Simulation summary

r²SCAN+rVV10 predicts that Ag5Au5Sn2 in C2/m has an average DOS within approximately ±0.4 eV of the Fermi level of 0.267 states/eV per atom.
DFT (PBEsol) gives Mg2O7Zn5 in Immm a formation energy per atom of -1.8 eV per atom.